Computed values

According to r2SCAN, Mn at the coincidence interface of Mo(110) with Ti(0001) (most stable site, one solute atom per 1.05 nm², matched at 15:14 surface cells, rotated by 0.4°, Ti strained by 1.4% and -0.6%) (remark: an idealized interface, with no sites tried inside the Ti; the partner has distorted) has a shortest Mn–Ti interatomic distance involving the solute of 2.40 Å, a shortest Mn–Mo interatomic distance involving the solute of 2.58 Å, a Hirshfeld-projected local moment on the Mn impurity atom of 1.07 Bohr magnetons and a Voronoi cell volume of the Mn solute of 14.0 Å3. According to HSE06, a F interstitial paired with a N dopant on an O site in monoclinic ZrO₂ (charge -1, spin 1/2, on the O site with 3 Zr at a mean 2.09 Å, about C1 symmetry, nucleus: Zr with 6 O at 2.05 to 2.32 Å and 1 N at 2.18 Å, 2.18 Å from the atom with the most spin) (remark: this charge is never the stable one; the isotropic part is numerically unsure by about 3 MHz; the isotropic part lacks core polarization) has a ⁹¹Zr principal hyperfine coupling constant of smallest magnitude of 8.59 MHz, an intermediate-magnitude principal value of the ⁹¹Zr hyperfine tensor of 9.02 MHz and a largest-magnitude principal value of the ⁹¹Zr hyperfine tensor of 10.2 MHz. At the HSE06 level, a H interstitial paired with a B dopant on an In site in InP (charge 0, spin 1/2, about C3v symmetry, nucleus: B with 1 H at 1.27 Å and 3 P at 2.04 Å, part of the defect, 3.21 Å from the atom with the most spin) (remark: this charge is never the stable one; in a test radical the isotropic part was over 25% off the all-electron value) shows an isotropic ¹¹B hyperfine coupling constant of 103 MHz and a dipolar hyperfine coupling T of ¹¹B (A∥ = a_iso + 2T) of 14.1 MHz. At the PBE0-D3(BJ)/SMD//B3LYP-D4 with 12 explicit outer waters level, aqueous ligand substitution ([Ag(NO₃)(H₂O)₃] + NO₃⁻ = [Ag(NO₃)₂(H₂O)₂]⁻ + H₂O) (ligand, in any protonation state: nitrate) (remark: the same calculation in ωB97M-V/SMD missed its lab check; the method's mean absolute error on like measurements is 3.3 log units) shows a common logarithm of the equilibrium binding constant at 25 °C of -1.8. At the HSE06 (partly with r2SCAN force constants) + T-matrix and Boltzmann transport level, V on Ga's site in β-Ga2O3 in C2/m (octahedral Ga site, charge +2, no free-carrier scattering, 1e20 defects/cm³) (remark: the same calculation in r2SCAN missed its lab check on dopants that give free carriers; the change in the bonds probably reaches beyond the atoms calculated; the longest shear waves are probably too slow) shows a mean phonon-defect scattering rate τ⁻¹ at 1 THz from the mass perturbation VM alone of 0.0056 ns⁻¹. At the HISS level, near-interfacial V_O defect with one N atom added, a-Al₂O₃ on a-InGa₃Zn₂O₈ (z = 1.2 Å into amorphous Al₂O₃, with z = 0 at interface 1) (remark: one site in one model; the passivant doesn't stay bonded at the defect; includes a wider rearrangement of the stack; an unsure charge correction; the same calculation in HSE06 missed its lab check) shows an Et − Ev (+5/+4), a-InGa₃Zn₂O₈ of 1.57 eV and an Et − Ev (+4/+1), a-InGa₃Zn₂O₈ of 2.00 eV. At the r2SCAN level, a dangling bond on a Si atom bonded to three O atoms, near the interface of nitrided SiO₂ on Si₀.₇₅Ge₀.₂₅(110) strained to Si (6.1 Å into the amorphous SiO2 from interface 1, total charge +1, reaction: Si-H + H on an anion → bare Si + H2) (remark: one path at one site in one model; only H's modes are counted; the same calculation in HSE06 missed its lab check) shows a zero-point vibrational energy (ZPVE) correction to the forward barrier height, with H of -0.122 eV, a ΔE_ZPE‡ (forward, D) of -0.086 eV, a zero-point energy correction to the reverse barrier for hydrogen of 0.010 eV, a ΔE_ZPE,rev (D) of 0.007 eV, a zero-point vibrational energy (ZPVE) correction to the energy of reaction, with H of -0.132 eV and a ZPE correction to the reaction energy (D) of -0.093 eV. According to RPBE//rev-vdW-DF2, the reaction Rh(MeCp)(chd)* → Rh(cyclo[C(CH2)CHCHCHCH])(chd)* + H* on Rh(111) precovered with 7.6 O per nm² (1.57 nm² cell, chd: 1,3-cyclohexadiene) (remark: includes a transfer of charge that depends on the cell, and is probably overstated; the layer has a lower arrangement that the search missed; the barrier may be too high, as the path starts above the reactants' lowest state; the layer rearranges into a higher form than its reference, and a lower one may exist; the search may have missed a lower arrangement of the layer) has an energy barrier for the surface reaction from the adsorbed initial state of 1.97 eV. At the PBEsol level, Hf₀.₅Zr₀.₅O₂ (polar orthorhombic, No. 29) doped with Ba and W on 6.25% and 6.25% of the cation sites respectively (zero stress, single Hf₁₄Zr₁₄Ba₂W₂O₆₄ SQS cell, homogeneous polarization switching with polar and spacer layers interchanged) (remark: not checked against measurements) shows a polarisation switching barrier of 21.0 meV per formula unit, an energy difference between the reversed and initial states at fixed dopant positions of -9.5 meV per formula unit and a half of the polarisation reversal 2P_s along the c-axis of 51.2 μC/cm2. At the r2SCAN level, an H atom (neighbours Zn at 1.59 Å (which has 3 O), Zn at 1.89 Å (4 O); nearest O at 2.44 and 2.64 Å) at an O vacancy with one H 3.5 Å away (charge -1; as H on metal; the missing O was bonded to 1 In and 3 Zn; the metals nearest to the vacant site are In at 1.6 Å, Zn at 1.9 Å, Zn at 2.6 Å, Zn at 2.6 Å and Zn at 3.0 Å) in amorphous In-Zn-O with In:Zn = 1:5 (remark: such values missed their lab check, which had only other elements; a learned potential made the glass; metals trap two of the electrons, and in HSE06 such forms are almost never as stable as charge +1; includes a lasting rearrangement of the glass) shows a ²H quadrupole coupling constant C_Q of 0.081 MHz and an electric-field-gradient (EFG) asymmetry η of 0.01. At the level of a mean-field microkinetic model on optB88-vdW//rev-vdW-DF2 (worse than guessing on published processes), thermal ALD of NiAl on Al-terminated NiAl(100) from Ni(EtCp)2, then Al(CH3CH(CH2)CH3)3 (doses: 10 Pa for 2 s then 100 Pa for 10 s, with 5 s purges) (remark: this model missed its lab check; the model has no sink for the precursor's carbon, so any that stays limits growth; the cycles deposit an excess of the co-reactant's metal, with solid Al4C3 favoured; the co-reactant alone keeps depositing its own metal; not yet steady) shows a net growth per cycle (GPC) of Al at 300 °C of 4400 atoms/nm² and a net growth per cycle (GPC) of Ni at 300 °C of 0.084 atoms/nm². According to RPBE, the fcc Ir(111)/NaCl-type TiN(001) (2 atomic layers)/fcc Ir(111) stack (bottom/middle/top, surface cell ratio 16:11:16, ε_max = 2.4%, in-plane rotation of close-packed rows between adjacent crystals 4° (lower interface), 4° (upper interface), twin-related leads) (remark: the same calculation in r2SCAN missed its lab check; an idealized interface) has a work of adhesion per unit area between the lower iridium crystal and TiN of 1.17 J/m^2. At the LAK on r2SCAN geometries level, an O atom (bonded to 4 Zn; 2.99 Å from the defect) at an O vacancy holding two H (charge +2; as one H on metal and a hydroxyl; the missing O was bonded to 4 Zn; nearest metals Zn at 1.9 Å, Zn at 2.0 Å, Zn at 2.4 Å, Zn at 2.7 Å and Zn at 3.5 Å) in amorphous Ga-Zn oxide (Ga:Zn = 1:5) (remark: such values missed their lab check; a learned potential made the glass) shows a ¹⁷O quadrupolar coupling constant C_Q of -1.90 MHz. According to r2SCAN+rVV10, wurtzite Zn0.67Mg0.33O with Sr on 16.7% of the cation sites (stress-free, one quasi-random Zn24Mg16Sr8O48 cell, uniform polarization reversal through the layered hexagonal structure) has a mean anion travel with respect to the cation sublattice of 1.139 Å and an anion effective charge Z_eff averaged over its displacement of -2.01 e. At the rev-vdW-DF2 on r2SCAN+rVV10 geometries level, one He atom on free-standing monolayer 1H-WS2 with a vacancy of one W and three of its S neighbours (cut from the upper face) (remark: r2SCAN+rVV10 missed its lab check on the few such cases measured; the defect has reconstructed, with an atom moved to another site) shows a physisorption energy on the upper side, negative if bound of -0.027 eV and an adsorption energy (in its physisorption well on the way out below, negative if bound) of -0.032 eV. According to HSE06 on r2SCAN geometries, an O atom (bonded to 1 In and 2 Ga; 3.55 Å from the defect) at interstitial H (charge +1; as a hydroxyl; nearest metals Ga at 2.3 Å, Zn at 2.5 Å, Ga at 2.7 Å, In at 2.7 Å and Ga at 3.0 Å) in amorphous oxide with a metal composition of In:Ga:Zn = 3:2:1 (remark: such values missed their lab check; a learned potential made the glass) has a ¹⁷O quadrupolar coupling constant C_Q of 5.65 MHz.